Mg<sub>3</sub>Sn electrode on SiO<sub>2</sub> by DFT-r2SCAN (remark: a learned potential made the glass) -> effective work function 3.65 eV, work function of the parted electrode 3.52 eV